Computed values

strontium zinc phosphide SrZn$_{2}$P$_{2}$ (P$\bar{3}$m1), +3% shear deformation between [11$\bar{2}$0] and [0001]
functional: PBEsol
lowest zone-center optical phonon frequency (negative if imaginary): 81.66 cm^-1